First-principles data

crystal; case; functional; vibrational frequency of Si in the fixed host (lowest of three modes) [cm⁻¹]; vibrational frequency of Si in the fixed host (middle of three modes) [cm⁻¹]; vibrational frequency of Si in the fixed host (highest of three modes) [cm⁻¹]
atomic Si on the W(100) surface; 1.2 Si atoms/nm², most stable site; rev-vdW-DF2; 282; 298; 301